Compound	System	Method	Remark	ε(0/-1) − E_VBM, 4H-SiC [eV]
interstitial hydrogen close to the interface of SiO₂ with the (112̄0) face of 4H-SiC	d = 2.2 Å from interface 1 into a-SiO₂, bonding: 1 O (q = +1), 1 O (q = -1)	r2SCAN meta-GGA	one site in one model; a metastable level in HSE06; the defect moves or rebonds away from this site; the H stays a proton, with its electrons on the stack's own atoms; its depth differs with its charge; the same calculation in HSE06 missed its lab check	1.58